First-principles data

r2SCAN ΔSCF gives the C–Se complex (CAs–SeAs) in zinc-blende gallium arsenide (F-43m) (charge 0, atom: Se with 4 Ga at 2.54 to 2.69 Å, part of the defect) (remark: such values missed their lab check, which had only other elements; one k-point can split like atoms by about 0.3 eV) a core-level Se 3d binding-energy shift (relative to Se on As's site at charge +1) of -0.34 eV, an initial-state part of the Se 3d shift (relative to Se on As's site at charge +1) of -0.34 eV and a final-state (screening) part of the Se 3d shift (relative to Se on As's site at charge +1) of 0.00 eV.

HSE06 ΔSCF on r2SCAN geometries gives the Ta–vacancy complex (TaW–VSe) in 2H-tungsten diselenide (P6_3/mmc) (2H polytype, at the measured lattice, charge -1, atom: Se with 2 W at 2.50 Å and 1 Ta at 2.54 Å, 2.5 Å from the defect) (remark: such values missed their lab check, which had only other elements) a core-level Se 3d binding-energy shift (relative to the perfect crystal) of -0.72 eV.